Calculated properties

| Crystal | System | Theory | Remark | Result |
|---|---|---|---|---|
| clean NiAl(110) slab | etch step XeF2(g) → F (on 1 Al) + XeF (on 1 Ni) (XeF2 breaking its Xe-F bond), 0.92 nm² cell | rev-vdW-DF2//r²SCAN+rVV10 | not checked against measurements | reaction energy (from the separated reactants to the product) -2.56 eV |
| the reaction CCN* → C2* + N* on Si-terminated CoSi2(111) | - | r²SCAN+rVV10//rev-vdW-DF2 | not checked against measurements; the surface itself rearranges | reaction energy (each species adsorbed separately) 0.62 eV |
| the reaction CH2C(C)O* → CH2CO* + C* on Rh(111) | - | RPBE//rev-vdW-DF2 | not checked against measurements | reaction energy (each species adsorbed separately) -0.27 eV |
| N₂H₄* + F* → NH₂NH* + HF* on Ir(111) | - | r²SCAN+rVV10//rev-vdW-DF2 | not checked against measurements | reaction energy (each species adsorbed separately) -0.16 eV |
| W(110) (clean surface) | reaction [C2H6N]* + HfCpCl3 → Cl* + [C2H6N]Hf(C5H5)Cl2 (HfCpCl3 = trichloro(cyclopentadienyl)hafnium) at a full inhibitor layer of bis(dimethylamino)dimethylsilane (bound by SiMe2(NMe2)2 → SiC4H12N* + C2H6N*; 1.3 per nm²), 1.48 nm² cell | r²SCAN+rVV10 | not checked against measurements | reaction energy (from the separated reactants to the adsorbed products) -0.73 eV |
| loss of one Br atom from adsorbed SiH₃Br to the surface, forming SiH₃* and Br*, on Si-terminated Mo₅Si₃(110) | - | optB88-vdW//rev-vdW-DF2 | not checked against measurements | reaction energy (each species adsorbed separately) -1.09 eV |
| a-Si₃N₄ surface bearing 4.3 NH₂ groups and 4.3 NH groups per nm² | reaction N-H* + B2H6 → N-B2H5* + H2, 1.16 nm² cell | HSE06-D3(BJ)//r²SCAN+rVV10 | not checked against measurements; its edge-sharing tetrahedra may be unusually reactive; one patch of a glass that a learned potential made; other bonds change too; the slab has a lower form | reaction energy (from the separated reactants to the adsorbed products) -0.79 eV; reaction energy (from the separated reactants to the separated products) -0.70 eV; desorption energy of the gaseous product 0.09 eV |
| reaction AlH(N(CH3)2)2* → AlH(N(CH3)2)* + N(CH3)2* on Al-terminated θ-CuAl2(001) | - | RPBE//rev-vdW-DF2 | this method puts whole depositions too far uphill | reaction energy (each species adsorbed separately) 0.14 eV |